Calculated properties

wurtzite aluminium nitride, N_Al center, spin-polarized, total moment 1 μB at charge state +1 and 0 μB at charge state 0 by HISS (remark: such values missed their lab check) -> full width at half maximum of the emission band at 0 K for electron capture at charge +1 0.41 eV, emission FWHM at 0 K for hole capture in charge state 0 0.78 eV
InGaZnO4 (P2/m), Se on O's site, with its cations ordered, on the O site with 1 Ga + 3 In neighbours at a mean 2.15 Å, net spin 1 μB at charge +3 and 0 μB at charge +2, in a metastable form at charge +2 by DD-r²SCAN + one-dimensional multiphonon theory with HSE06 coupling (remark: it has rearranged away from the named sites; one charge is never the lowest (negative U); an unsure charge correction; one vibration describes it poorly; the repulsion is overstated; depends on where the coupling is taken; such values missed their lab check badly, and real capture can be far faster) -> direct multiphonon hole capture cross-section at 300 K, charge state +2 6.8e-23 cm²